Computed values

Q: What does r²SCAN+rVV10 give for EtOH adsorbed on hydroxylated wurtzite ZnO(0001), with 5.6 bridging OH per nm² (coverage 0.92 per nm², reacted: split into C2H5O (on Zn) and H (on O), 1 O-H bond opened) (remark: not checked against measurements; the slab has an unscreened polarization field; other products may be lower)?
A: The reactive adsorption energy from the gas (negative if exothermic) is -1.39 eV.

Q: What does PBEsol give for a V_N in a TiN(001)-electrode stack of amorphous HfO2 (interface 1, electrode-side interfacial plane, coordination 5 Ti, 8.6×10^13 cm^-2) (remark: one site in one model; not checked against measurements)?
A: The formation energy at the electrode's Fermi level (against N2 molecules) is 2.56 eV.

Task: estimate the transition-state theory on rev-vdW-DF2//r²SCAN+rVV10 result for the reaction aniline → NHPh* + H* (by N-H scission) on m-ZrO2(-111) hydroxylated with 4.5 bridging OH nm⁻² (cell footprint 1.33 nm², gas pressure set to 10 Pa) (remark: this method missed its lab check on sticking probabilities; includes a rearrangement of the surface; the product can fall back, so it assumes a further step that takes 1 s; with estimated vibrations).
Answer: log10 of the net rate per site in s⁻¹, ignoring competing reactions (150 °C) -9.6, log10 of the net rate per site in s⁻¹, ignoring competing reactions (250 °C) -8.3, log10 of the net rate per site in s⁻¹, ignoring competing reactions (350 °C) -9.1 and log10 of the net rate per site in s⁻¹, ignoring competing reactions (450 °C) -9.8

Q: What does transition-state theory on rev-vdW-DF2//r²SCAN+rVV10 give for the reaction Cl* + H* → HCl(g) (recombinative desorption) at two bonded surface atoms (Si-Cl and Si-H) on otherwise H-covered Si(110) (1.25 nm² cell) (remark: r2SCAN+rVV10 missed its lab check on barriers; the products lie above the transition state)?
A: The log10 of the rate constant of crossing the barrier in s⁻¹ (400 °C) is -5.3, the log10 of the rate constant of crossing the barrier in s⁻¹ (600 °C) is -0.9, the log10 of the rate constant of crossing the barrier in s⁻¹ (800 °C) is 1.9 and the log10 of the rate constant of crossing the barrier in s⁻¹ (1000 °C) is 3.8.

Q: What does ωB97M-V//ωB97X-D3(BJ) give for gaseous IrCl3(NH2) (name: amidotrichloroiridium) (remark: not checked against measurements)?
A: The vertical ionization energy is 9.86 eV, the adiabatic ionization energy is 9.06 eV and the vertical electron affinity is 3.51 eV.

Q: What does ωB97M-V//ωB97X-D3(BJ) give for the electron-induced heterolytic cleavage WOCl4(OH2) → WOCl3(OH2)⁺ + Cl⁻ in the gas phase (remark: not checked against measurements)?
A: The thermochemical threshold energy at 0 K is 6.98 eV.

Q: What does rev-vdW-DF2//r²SCAN+rVV10 give for the reaction O-H* + O-GaMe2* → (O)2GaMe* + CH4 (later ligand exchange; following O-H* + GaMe3 → O-GaMe2* + CH4; the grafted Ga is bonded to one O and one OH of the surface) on hydroxylated β-Ga2O3(010) surface (5.8 terminal OH nm⁻², 5.8 bridging OH nm⁻²) (slab model with a 1.37 nm² lateral cell) (remark: r2SCAN+rVV10 missed its lab check on barriers)?
A: The activation barrier is 0.77 eV and the reverse barrier (from the adsorbed products) is 1.27 eV.

Q: What does RPBE on r²SCAN geometries give for the Zn_Ni defect in cubic NiAl [Pm-3m] (remark: not checked against measurements)?
A: The solution energy (against bulk Zn and bulk Ni) is 1.41 eV.